Simulation summary

Crystal  Symmetry  Case  Functional  Remark  Result
aqueous half-reaction [Ru(NH2OH)(H2O)5]³⁺ + e⁻ ⇌ [Ru(NH2OH)(H2O)5]²⁺  -  ligand, in any protonation state: hydroxylamine  ωB97M-V/SMD//B3LYP-D4 with 12 explicit outer waters  the method's mean absolute error on like measurements is 0.19 V  standard potential E° vs. SHE 0.43 V
the aqueous oxidation of the Ga-As bond of Ga(OH)2(H2O)-AsH2 (a cluster model of GaAs) by H2O2 with H3O⁺  -  3 further explicit waters, etchant at 1 mol/L, its parts already together, multistep oxidation  PBE0-D3(BJ)/SMD//B3LYP-D4  this method missed its lab check; includes the metal's uptake of water; the metal may hold too few waters  ΔG of the reactant complex vs. separated reactants (25 °C) -42.1 kJ mol⁻¹; Gibbs energy of the first transition state relative to the separated reactants (As-O forms, O-O breaks and H transfer, 25 °C) 55.0 kJ/mol; Gibbs energy of the first intermediate relative to the separated reactants (with the bond whole and no new group other than water on the metal after the oxidant has split, 25 °C) -286.6 kJ/mol; Gibbs energy of the second intermediate relative to the separated reactants (with the bond whole and no new group other than water on the metal after the oxidant has split, 25 °C) -319.3 kJ/mol; ΔG‡ for Ga-As bond cleavage via TS3 measured from the separated reactants at 25 °C -281.4 kJ mol⁻¹; product-complex free energy at 25 °C, referenced to the free reactants -343.3 kJ mol⁻¹
gaseous AlH(OH)2  -  name: hydridodihydroxoaluminium  ωB97M-V without VV10//ωB97X-D3(BJ)  not checked against measurements  mean static electronic polarisability 5.08 Å^3
diamond cubic Si  -  lead on a lattice site  DD-RSH-CAM  -  r_min(Pb–Si), charge state q = 0 2.55 angstrom; off-center displacement of Pb (charge state 0) 0.04 angstrom
H-Ge(111) surface with each top Ge atom singly terminated  -  etch step (*Ge)3GeH + HBr(g) → (*Ge)3GeBr + H2(g) (HBr replacing H), 1.25 nm² cell  HSE06-D3(BJ)//r2SCAN+rVV10  not checked against measurements  adsorption energy ΔE_ads of the unreacted species (more negative = more strongly bound) -0.21 eV; ΣE(isolated products) − ΣE(isolated reactants) -0.94 eV; reaction energy ΔEr (free reactants to adsorbed products, desorption excluded) -1.00 eV; energy required to desorb the volatile reaction product 0.06 eV
gas-phase ion-pair formation e⁻ + SiF(OEt) → SiF⁻ + OEt⁺ (rearranged) + e⁻  -  -  PBE0-D3(BJ)//ωB97X-D3(BJ)  not checked against measurements  thermodynamic threshold energy at 0 K 10.16 eV
O-vacancy defect near the interface of an amorphous HfO2 film on amorphous InGa3Zn2O8  -  0.7 Å into the amorphous InGa3Zn2O8 from interface 2, at a site bonded to 1 Ga + 1 Hf + 1 Zn  hybrid DFT (HSE06)  one site in one model; not converged with the cell's size; a lower structure may be missing; this method missed its lab check  U_eff = E(q+1) + E(q−1) − 2E(q) at q = +1 -1.31 eV
gaseous GeMe3(OPh)  -  name: trimethyl(phenoxy)germane  ωB97X-D3(BJ)  -  Hirshfeld charge on Ge 0.48 e; Hirshfeld group charge of each methyl ligand -0.07 e; Hirshfeld charge on the phenoxo ligand -0.26 e
pair of neutral Y and Cs atoms in vacuum  -  lowest electronic state found, relative to the separate atoms  scalar-relativistic Hartree-Fock  not checked against measurements  interaction energy at a separation of 0.35 Å 8328.1 eV; interaction energy at a separation of 0.4 Å 5713.2 eV; interaction energy at a separation of 0.45 Å 4100.6 eV; interaction energy at a separation of 0.5 Å 3054.6 eV; interaction energy at a separation of 0.6 Å 1778.0 eV; interaction energy at a separation of 0.7 Å 1051.6 eV
Si3N4 on the polar faces of Al0.25Ga0.75N  -  interstitial H (charge -1; 0.9 Å into the amorphous Si3N4 from the interface at the metal face (0001) of Al0.25Ga0.75N; nearest its centre are H at 0.0 Å, Si at 1.5 Å and H at 2.1 Å) in a stack  PBEsol on HSE06 geometries  atoms' shifts narrowly missed their lab check; one small model of the interface; a bond of the stack has broken  initial-state shift in the 2p binding energy of one silicon atom caused by the defect centered 1.5 Å away -0.35 eV; initial-state shift in the 2p binding energy of one gallium atom caused by the defect centered 2.3 Å away -0.41 eV; initial-state shift in the 2p binding energy of one gallium atom caused by the defect centered 2.5 Å away -0.59 eV; initial-state contribution to the defect-induced N 1s binding-energy shift ΔEB of an individual atom 2.5 Å from the defect center (algebraically lower of 2 distinct shifts at that distance) -0.49 eV; defect-induced N 1s core-level binding energy shift (initial-state approximation, single atom at 2.5 Å from the defect centre, higher-valued of 2 groups there) 1.14 eV; initial-state shift in the 2p binding energy of one aluminum atom caused by the defect centered 2.5 Å away -0.41 eV
gas-phase reaction Te(NMe2)2 → TeH(NMe2) + MeN=CH2  -  -  r2SCAN-D4//PBE0-D3(BJ)  not checked against measurements  ΔH^‡(298 K), single step 155.1 kJ mol⁻¹
SiF3CH3 on Si-terminated NiSi2(111)  -  -  RPBE//rev-vdW-DF2  the same calculation in rev-vdW-DF2 missed its lab check  adsorption energy, with more negative values meaning stronger binding 0.12 eV; formation energy w.r.t. CH4(g) + SiH4(g) + HF(g) + H2(g) -3.26 eV
InGaZnO4 (amorphous, low density, 5.24 g/cm³)  -  13 O atoms (those within 4 Å of the defect) at an O vacancy holding one H (charge +1; as H on metal; the missing O was bonded to 2 Ga and 1 Zn; nearest metals Ga at 1.8 Å, Ga at 2.1 Å, Zn at 2.7 Å, In at 3.6 Å and In at 3.9 Å)  DFT (r2SCAN)  not checked against measurements; a learned potential made the glass; without the cell's charged background, about 0.2 eV higher per unit of positive charge  site-averaged initial-state O 1s CLBE shift relative to the same sites without the defect 0.12 eV
rutile GeO2  P4_2/mnm  oxygen-site arsenic  r2SCAN with HSE06 band edges  this method missed its lab check on levels  ZPL for capture of a valence-band hole (initial charge state -1) 3.58 eV; reorganisation energy λ for hole capture by a centre of charge -1 0.95 eV; average phonon energy for hole capture in charge state -1 61 meV; lower-bound Huang-Rhys factor for capture of a hole by the defect with charge -1 15.5; classical NMP hole-capture barrier (initial charge state -1) 1.82 eV; emission linewidth at 300 K for hole capture by the -1 charge state 0.62 eV
monoclinic ZrO2  -  interstitial zirconium, charge +3, spin 1/2, about C1 symmetry, nucleus: O with 3 Zr at 2.01 to 2.10 Å, 4.0 Å from the atom with the most spin  DD-PBE0 on HSE06 geometries  -  ¹⁷O hyperfine coupling (Axx + Ayy + Azz)/3 -0.88 MHz; axial component of the ¹⁷O hyperfine tensor, (A∥ − A_iso)/2 -2.86 MHz; e²qQ/h for ¹⁷O -1.09 MHz; atomic spin population (Voronoi partitioning) 0.019 electrons
methylated amorphous SiO2 with 2.8 Si-CH3/nm² and 1.4 OH/nm² (model of SiOCH)  -  imidazole adsorbed, 1.45 nm² cell  optB88-vdW//r2SCAN+rVV10  not checked against measurements; one patch of a glass that a learned potential made; the slab may have a lower form  energy change on adsorption of the intact molecule (negative if bound) -1.20 eV
zinc-blende SiGe  -  germanium–silicon divacancy, an ordered alloy, charge +1, spin 1/2, about Cs symmetry, nucleus: Si with 4 Ge at 2.40 Å, 11.74 Å from the atom with the most spin  PBEsol on HSE06 geometries  -  atomic spin population (Voronoi partitioning) 0.009 electrons
amorphous HfO2 surface bearing 6.7 OH groups per nm²  -  reaction O-H* + MoCl5 → O-MoCl4* + HCl at a full inhibitor layer of 3-hexyne (bound by hexyne + H* → C6H11*; 2.5 per nm²), less one molecule per cell,, 1.19 nm² cell, gas at 10 Pa  transition-state theory on r2SCAN+rVV10  not checked against measurements; from a constrained structure, not a true saddle; one patch of a glass that a learned potential made; the true top may be higher; with estimated vibrations  Arrhenius Ea of the reaction from the adsorbed state at 400 °C 0.37 eV; log10 A (s⁻¹), reaction from the adsorbed state, 400 °C 12.9; log k (base 10, k in s⁻¹) for the surface reaction from the adsorbed state at 400 °C 10.1; log10 of the reaction probability at 400 °C 0.0
interstitial Ru in OH-containing a-SiO2 at one OH group per six Si  -  charge +1, Fermi level at mid-gap, mean over cells' lowest sites  PBEsol on r2SCAN geometries  not checked against measurements; the glass is a bond-switching model; this method may prefer other sites  formation energy with μ_Ru = E(bulk Ru) 5.02 eV; solution energy relative to an isolated Ru atom -2.75 eV
gas-phase reaction Zr(SiMe3)Cl3 → ZrCl3 + SiMe3  -  -  ωB97M(2)//PBE0-D3(BJ)  not checked against measurements  enthalpy of bond dissociation at 298 K 232.4 kJ mol⁻¹
gas-phase dissociative electron attachment e⁻ + MoO2Cl2(py) → MoOCl2(py)⁻ + O  -  py: pyridine  B2GP-PLYP-D3(BJ)//ωB97X-D3(BJ)  not checked against measurements  thermodynamic threshold energy at 0 K 4.53 eV
MgO  Fm-3m  magnesium-site strontium  DD-RSH-CAM  the host's gap may be too wide  ε(0/+) − Ev 1.20 eV; Ec − ε(0/+) 7.32 eV
formation of [Fe(C5H7O2)(H2O)4]²⁺ and 2 H2O from [Fe(H2O)6]³⁺ and C5H7O2⁻ in aqueous solution  -  ligand, in any protonation state: acetylacetonate  ωB97M-V/SMD//B3LYP-D4 with 12 explicit outer waters  this method missed its lab check; the method's mean absolute error on like measurements is 1.8 log units  binding constant expressed as log10 K at 25 °C 13.9; standard reaction free energy ΔG° at 25 °C -79.1 kJ mol⁻¹
β-Si3N4(0001) bearing 6.0 NH2 groups and 6.0 NH groups per nm²  -  reaction N-GaMe2* + NH3 → N-GaMe(NH2)* + CH4 (co-reactant's ligand exchange; following N-H* + GaMe3 → N-GaMe2* + CH4; the grafted Ga is bonded to one N and one NH2 of the surface), 1.50 nm² cell  r2SCAN+rVV10  this method missed its lab check on barriers  Ea from the adsorbed state 1.62 eV; relative energy of the transition state (zero = separated reactants) 1.16 eV; reverse reaction barrier measured from an intermediate 1.97 eV
amorphous Al2O3 surface bearing 7.2 OH groups per nm²  -  reaction SiH3Cl → SiH3* + Cl*, 1.11 nm² cell, gas at 10 Pa  transition-state theory on HSE06-D3(BJ)//r2SCAN+rVV10  r2SCAN+rVV10 missed its lab check on sticking probabilities; a lower path may exist; includes a surface proton's move; one patch of a glass that a learned potential made; the slab has a lower form; with estimated vibrations  log k (base 10, k in s⁻¹) for the surface reaction from the adsorbed state at 250 °C 0.1
a-Ga2O3  -  Ga atom (with a share of the trapped electrons; neighbours O at 1.87, 1.89 and 1.96 Å; nearest metal Ga at 2.38 Å; 2.82 Å from the defect) at interstitial H (charge -1; as a hydroxyl; nearest metals Ga at 2.4 Å, Ga at 2.4 Å, Ga at 2.8 Å, Ga at 3.0 Å and Ga at 3.3 Å)  HSE06 on r2SCAN geometries  such values missed their lab check; a learned potential made the glass; metals trap two of the electrons, and in HSE06 such forms are almost never as stable as charge +1; includes a lasting rearrangement of the glass; the sign means little, as η is near 1  quadrupole interaction constant C_Q of the ⁷¹Ga nucleus -29.4 MHz; quadrupole asymmetry parameter η 0.99
8-layer MoSe2 slab with the stacking sequence AbA BcB CaC AbA BcB CaC AbA BcB  -  sites lettered from the bottom, anions in capitals  DFT (LDA)  not checked against measurements  valence-band maximum (VBM) vs. vacuum above the slab -5.273 eV; energy of the conduction band bottom with the top-side vacuum level set to zero -4.726 eV
single Al atom on unsupported pristine trigonal-prismatic (1H) monolayer MoS2 at 2% equibiaxial tensile strain  -  where it lands, in a periodic sheet of 81 atoms  r2SCAN+rVV10  the spin state depends on the k-mesh  energy of the highest occupied state referenced to the atom-side vacuum level -4.62 eV; LUMO energy relative to the vacuum level on the atom's side -4.54 eV
adsorbed cyclo-CH2CHCHCHCHCH on the (0001) surface of cobalt  -  -  r2SCAN+rVV10//rev-vdW-DF2  the same calculation in rev-vdW-DF2 missed its lab check  formation energy relative to CH4(g) and H2(g) 5.60 eV
2H-WS2  P63/mmc  Na on W's site  r2SCAN+rVV10 with HSE06 band edges  a charge may not be stable; an unsure finite-size correction  ε(3−/2−) − Ev 1.54 eV; Ec − ε(3−/2−) 0.04 eV
InAs  F-43m  90° Shockley partial dislocation, Burgers vector 1/6⟨112⟩, line along ⟨110⟩, glide plane (111), core structure: glide set, with the single-period reconstruction, dipole array with cores 21 Å apart  DFT (r2SCAN)  not checked against measurements  shortest In–As bond in the In dislocation core 2.60 angstrom; longest In–As bond length in the In dislocation core 2.75 angstrom; In-In bond length at the In core 2.84 angstrom
dissociative ionization of gas-phase HfO(OH)2 by electron impact to give Hf(OH)2⁺ + O + 2e⁻  -  -  ωB97M-V//ωB97X-D3(BJ)  not checked against measurements  thermodynamic threshold energy at 0 K 13.44 eV